We ran PET-OMAD-S (machine-learned potential) on monoclinic AgIrTe4 in P2/m (at p = 1 GPa) (remark: without LO-TO splitting) and found that its ω_max(Γ) is 176 cm⁻¹.